wurtzite gallium nitride, (Mn_Ga + P_N) complex, charge +1, spin 3/2, about Cs symmetry, nucleus: N with 1 Mn at 1.89 Å and 3 Ga at 1.98 to 1.99 Å, 1.89 Å from the atom with the most spin / PBEsol on HSE06 geometries / isotropic ¹⁴N hyperfine coupling a -2.22 MHz / axial ¹⁴N hyperfine coupling b (A∥ = a + 2b) -1.51 MHz / quadrupole coupling eQVzz/h of ¹⁴N 0.69 MHz / net spin on the atom (in its Voronoi cell) 0.014 electrons
hexagonal La2O3 (P-3m1), N on O's site next to N on O's site, charge -1, spin 1/2, on the O site with 6 La at a mean 2.73 Å and the O site with 4 La at a mean 2.39 Å, about Cs symmetry, nucleus: N with 6 La at 2.73 to 2.79 Å, 1 O at 3.07 Å and 1 N at 3.12 Å, part of the defect and with the most spin / hybrid DFT (HSE06) (remark: this charge is never the stable one) / isotropic ¹⁴N hyperfine coupling a 13.6 MHz / axial ¹⁴N hyperfine coupling b (A∥ = a + 2b) 34.8 MHz / quadrupole coupling eQVzz/h of ¹⁴N 6.02 MHz / field-gradient asymmetry η 0.05 / net spin on the atom (in its Voronoi cell) 0.862 electrons / net s spin on the atom (in its PAW sphere) 0.016 electrons
BN (boron nitride) (F4̄3m), (V_B + Hᵢ) complex, charge +1, spin 3/2, about C3v symmetry, nucleus: N with 3 B at 1.53 Å, with the most spin, mean of 3 alike / PBEsol on HSE06 geometries (remark: a state with opposed spins is lower; not HSE06's ground state; not a gapped ground state in this method) / isotropic ¹⁴N hyperfine coupling a 7.57 MHz / axial ¹⁴N hyperfine coupling b (A∥ = a + 2b) 8.76 MHz / quadrupole coupling eQVzz/h of ¹⁴N 1.39 MHz / net spin on the atom (in its Voronoi cell) 0.507 electrons
Si2N2O (Cmc21), Mn on Si's site, charge +1, spin 1, about C1 symmetry, nucleus: N with 1 Mn at 1.76 Å and 2 Si at 1.76 Å, 1.76 Å from the atom with the most spin, the higher in isotropic coupling's size of 2 such / DD-PBE0 on HSE06 geometries / isotropic ¹⁴N hyperfine coupling a -4.81 MHz / axial ¹⁴N hyperfine coupling b (A∥ = a + 2b) -2.32 MHz / net spin on the atom (in its Voronoi cell) -0.015 electrons
β-Si3N4 (P63/m), interstitial Ag, charge 0, spin 1/2, about C3h symmetry, nucleus: N with 3 Si at 1.73 to 1.74 Å, 5.98 Å from the atom with the most spin, mean of 6 alike / PBEsol on HSE06 geometries / isotropic ¹⁴N hyperfine coupling a 1.56 MHz / axial ¹⁴N hyperfine coupling b (A∥ = a + 2b) 0.07 MHz / quadrupole coupling eQVzz/h of ¹⁴N -2.20 MHz / net spin on the atom (in its Voronoi cell) 0.003 electrons
wurtzite aluminum nitride (P6₃mc), Y_Al center, charge +1, spin 1/2, about Cs symmetry, nucleus: N with 3 Al at 1.85 to 1.88 Å and 1 Y at 2.14 Å, 3.68 Å from the atom with the most spin, mean of 2 alike / hybrid DFT (HSE06) / isotropic ¹⁴N hyperfine coupling a 0.56 MHz / axial ¹⁴N hyperfine coupling b (A∥ = a + 2b) 1.23 MHz / quadrupole coupling eQVzz/h of ¹⁴N -1.01 MHz / field-gradient asymmetry η 0.05 / net spin on the atom (in its Voronoi cell) 0.023 electrons / net p spin on the atom (in its PAW sphere) 0.017 electrons
zircon-type hafnium silicate, (N_O + N_O) complex, charge +1, spin 1/2, about C1 symmetry, nucleus: N with 1 N at 1.37 Å, 1 Si at 1.76 Å and 2 Hf at 2.25 to 2.39 Å, part of the defect, 1.37 Å from the atom with the most spin / PBEsol on HSE06 geometries (remark: a lower, rearranged state exists) / isotropic ¹⁴N hyperfine coupling a 10.4 MHz / axial ¹⁴N hyperfine coupling b (A∥ = a + 2b) 12.7 MHz / quadrupole coupling eQVzz/h of ¹⁴N 3.92 MHz / net spin on the atom (in its Voronoi cell) 0.252 electrons
wurtzite ZnO (P63mc), N on O's site next to S on O's site, charge 0, spin 1/2, about Cs symmetry, nucleus: N with 4 Zn at 1.97 to 1.98 Å, part of the defect and with the most spin / hybrid DFT (HSE06) / isotropic ¹⁴N hyperfine coupling a 22.2 MHz / axial ¹⁴N hyperfine coupling b (A∥ = a + 2b) 31.8 MHz / quadrupole coupling eQVzz/h of ¹⁴N 4.92 MHz / field-gradient asymmetry η 0.11 / net spin on the atom (in its Voronoi cell) 0.678 electrons / net s spin on the atom (in its PAW sphere) 0.017 electrons